Simulation summary

When AuNiBi2 (P-3m1) is calculated with MACE-MPA-0 (machine-learned potential), the c44 is 34.47 GPa, the polycrystalline Poisson's ratio ν (Hill average) is 0.342, the aggregate compressional wave velocity VP is 3.029 km s⁻¹, the polycrystalline shear wave velocity is 1.485 km s⁻¹ and the ΘD (elastic) is 174.4 K.